Computed values

MgPb2S2Se [P3m1] by DFT (LDA) => mean electron mass 0.49 electron masses
PbGe2SiO8 [Cmm2] by DFT-r2SCAN => mean electron mass 0.22 electron masses
NASICON-type RbSn2P3O12, +1.6% uniaxial strain parallel to [0001] by DFT-r2SCAN => mean electron mass 0.51 electron masses
TiPt2S2Se4, sheet, +1% uniaxial strain along a shortest lattice vector by GFN1-xTB (tight binding) (remark: doubtful) => mean electron mass 4.32 electron masses
Pb2HfTiO6 [P4/mmm] by DFT-PBE (remark: doubtful) => mean electron mass 0.79 electron masses
Ga2AlN3 [C2/m] by r2SCAN+SOC => mean electron mass 0.25 electron masses
TeI2 [P42/mnm] by r2SCAN+D3(BJ) => mean electron mass 0.56 electron masses
Sr2PbTiO6 [I4/m] by DFT (LDA) => mean electron mass 0.40 electron masses
Pb2ZrTiO6 [Pmm2] by DFT-PBE (remark: doubtful) => mean electron mass 1.15 electron masses
3C-SiC [F-43m], +1.5% strain along the [110] axis, no transverse cell relaxation by DFT-PBEsol (remark: doubtful: the result may have an error that comes from the set-up or the analysis) => mean electron mass 0.29 electron masses [expt.: unstrained SiC (zincblende, F-43m): electron mass = 0.31 m_e]
ZrSSe [P3m1] by PBE+D3(BJ) => mean electron mass 0.51 electron masses
YAl4BN6 [P3m1] by DFT (LDA) => mean electron mass 1.59 electron masses
InGaO3 [R-3], [1-100]–[11-20] shear strain: +2.25% by DFT-r2SCAN => mean electron mass 0.20 electron masses
Mo4S5Se3 [Cm] by PBE+D3(BJ) (remark: doubtful) => mean electron mass 0.55 electron masses
trigonal Te [P3121], +2% biaxial strain in the (0001) plane by DFT-r2SCAN => mean electron mass 0.13 electron masses [expt.: unstrained Te (P3121): electron mass = 0.08 m_e]
ZnMn3O7 [R-3], +1% biaxial strain parallel to (0001) by DFT-PBEsol (remark: doubtful) => mean electron mass 4.70 electron masses